Mg2ScSn (P4/mmm), +2.4% biaxial strain in the (001) plane
functional: HSE06 hybrid DFT
computed band gap: 0.00 eV